DFT results

double perovskite MgLa2ZrO6 was studied in r2SCAN+D3(BJ), where its formation energy equals -3.65 eV atom⁻¹.
Ti3Nb2C4 [C2/m] was studied in r2SCAN+SOC (remark: doubtful: it includes the strain energy of another functional's geometry), where its formation energy equals -0.92 eV atom⁻¹.
Within PET-OMat-S (machine-learned potential), Sr3CaAu6Ag2 [F222] is found to have a formation energy of -0.64 eV atom⁻¹.
Within LDA, MgZn2HgSe2Te2 [Pm] (remark: doubtful: it includes the strain energy of another functional's geometry) is found to have a formation energy of -0.53 eV atom⁻¹.
SrAg2GaGe [I4mm] was studied in PBEsol+D3(BJ) (remark: doubtful: it includes the strain energy of another functional's geometry), where its formation energy equals -0.38 eV atom⁻¹.
IrIBr2 [C2] was studied in r2SCAN+rVV10, where its formation energy equals -0.57 eV atom⁻¹.
Within MACE-MPA-0 (machine-learned potential), NiAu8 [I4/mmm] is found to have a formation energy of 0.04 eV atom⁻¹.
MgCd2Zn3S6 [P31m] was studied in r2SCAN, where its formation energy equals -1.01 eV atom⁻¹.
Within PET-MAD-S 1.6 (machine-learned potential), Ba4Ir3RhSb4F4 [I-42m] is found to have a formation energy of -1.99 eV atom⁻¹.
TaNbN2 [P-3m1] was studied in r2SCAN, where its formation energy equals -1.13 eV atom⁻¹.
A sheet of Ni5SnSe2 [I4/mmm] (1 layer) was studied in SevenNet-0 (machine-learned potential) (remark: doubtful: it includes the strain energy of another functional's geometry), where its formation energy equals -0.30 eV atom⁻¹.
Within HSE06, CsLiCdTe2 [I-4m2] is found to have a formation energy of -1.04 eV atom⁻¹.
Within LDA, CsPdC2N2Br [I4/mmm] (remark: doubtful: it includes the strain energy of another functional's geometry) is found to have a formation energy of -0.29 eV atom⁻¹.
Within HSE06+D3(BJ), NbWS2Te2 [Cm] (remark: doubtful: it includes the strain energy of another functional's geometry) is found to have a formation energy of -0.70 eV atom⁻¹.
Zr2PbC [P63/mmc] was studied in HSE06 (remark: doubtful: it includes the strain energy of another functional's geometry), where its formation energy equals -0.83 eV atom⁻¹.
A freestanding sheet of BaBi2F12 [P-1] (1L nanosheet) was studied in SevenNet-l3i5+D3(BJ) (machine-learned potential), where its formation energy equals -2.35 eV atom⁻¹.
Within MACE-MPA-0 (machine-learned potential), Mn2CoZn [P4mm] is found to have a formation energy of -0.01 eV atom⁻¹.
Ca6PdAu5 [Cmmm] was studied in TM (remark: doubtful: it includes the strain energy of another functional's geometry), where its formation energy equals -0.60 eV atom⁻¹.
Ta4AlB10 [P6/mmm] was studied in PET-MAD-S 1.6 (machine-learned potential), where its formation energy equals -0.56 eV atom⁻¹.
Within r2SCAN+rVV10, AgRh3NiPt4 [Fmm2] (remark: doubtful: it includes the strain energy of another functional's geometry) is found to have a formation energy of 0.04 eV atom⁻¹.
Within PBEsol, Si3C2 [Imm2] is found to have a formation energy of -0.03 eV atom⁻¹.
Within rev-vdW-DF2, ScGeTe4 [Cmc21] is found to have a formation energy of -0.51 eV atom⁻¹.
NiPdPt6Ge4 [Pm] was studied in r2SCAN+rVV10, where its formation energy equals -0.37 eV atom⁻¹.
Within SevenNet-l3i5+D3(BJ) (machine-learned potential), Rb2ReI6 [Fm-3m] (remark: not the ground state) is found to have a formation energy of -0.97 eV atom⁻¹.